We ran HSE on Mg_Si in 4H-SiC (lowest formation energy configuration for each q) (remark: not checked against measurements) and found that its transition level above the valence band top at a hydrostatic volume change of -1.5% (0/-1) is 0.786 eV, its transition level above the valence band top at a hydrostatic volume change of +1.5% (0/-1) is 0.776 eV, its transition level above the valence band top at -2% biaxial strain in the (001) plane (0/-1) is 0.797 eV, its transition level above the valence band top at +2% biaxial strain in the (001) plane (0/-1) is 0.606 eV, its transition level above the valence band top at -1% strain under uniaxial stress along [100] in the most favourable orientation (0/-1) is 0.711 eV and its transition level above the valence band top at +1% strain under uniaxial stress along [100] in the most favourable orientation (0/-1) is 0.698 eV. We ran HSE on the (v_O + F_O) complex in theta-Al2O3 in #12 (lowest formation energy configuration for each q) (remark: the supercell may bias an open shell's anisotropy; its two charges lie on unlike sites or axes; not checked against measurements) and found that its transition level above the valence band top at a hydrostatic volume change of -1.5% (0/-1) is 5.951 eV, its transition level above the valence band top at a hydrostatic volume change of +1.5% (0/-1) is 5.885 eV, its transition level above the valence band top at -2% biaxial strain in the (001) plane (0/-1) is 6.218 eV, its transition level above the valence band top at -1% strain under uniaxial stress along [100] (0/-1) is 5.921 eV and its transition level above the valence band top at +1% strain under uniaxial stress along [100] (0/-1) is 5.913 eV.